Task: estimate the optB88-vdW result for TiTaAl4 (Amm2).
Answer: density of states within about 0.4 eV of the Fermi level 0.434 states/eV per atom

Task: estimate the LDA result for a (10-10) surface slab of zirconium nitride (ZrN) (around 8 Å in thickness).
Answer: density of states within about 0.2 eV of the Fermi level 0.393 states/eV per atom